Computed values

intact Ga–O bond near the amorphous HfO₂/amorphous InGa₃Zn₂O₈ interface, 1.6 Å into the amorphous InGa3Zn2O8 from interface 2, total charge 0, reaction: among the atoms of Ga-O + H2, a step that breaks Ga-O, In-O, In-O, Hf-O, Hf-H and H-H and forms In-H, O-Hf and O-H by RPBE (remark: one path at one site in one model; the products have a lower arrangement; not checked against measurements) → energy of the final state with respect to the neutral site plus free H₂ 2.57 eV
an O vacancy near the interface of nitrided SiO2 on Si(001), 0.2 Å into the amorphous SiO2 from interface 1, total charge 0, reaction: Si-Si + H2 → Si-H + H-Si by HISS (remark: one path at one site in one model; an end point may not be fully relaxed; not checked against measurements) → energy of the final state with respect to the neutral site plus free H₂ 0.17 eV
O monovacancy close to the am-Al₂O₃/beta-Ga₂O₃(2̄01) heterointerface, 3.1 Å into the amorphous Al2O3 from interface 1, total charge 0, reaction: the O vacancy + H2 → 2 H on its cations by RPBE (remark: one path at one site in one model; not checked against measurements) → energy of the final state with respect to the neutral site plus free H₂ -0.09 eV
oxygen vacancy near the a-Al₂O₃/a-In₃GaZn₂O₈ interface, 6.6 Å into the amorphous In3GaZn2O8 from interface 2, total charge 0, reaction: the O vacancy + H2 → 2 H on its cations by HISS (remark: one path at one site in one model; the H2 is bound to the site; an end point may not be fully relaxed; may include a change elsewhere in the stack; not checked against measurements) → energy of the final state with respect to the neutral site plus free H₂ 1.33 eV
an O vacancy near the interface of monoclinic HfO2(001) on amorphous SiO2, 1.5 Å into the monoclinic HfO2 from interface 1, total charge 0, reaction: the O vacancy + H2 → 2 H on its cations by RPBE (remark: one path at one site in one model; the H2 is bound to the site; not checked against measurements) → energy of the final state with respect to the neutral site plus free H₂ -1.07 eV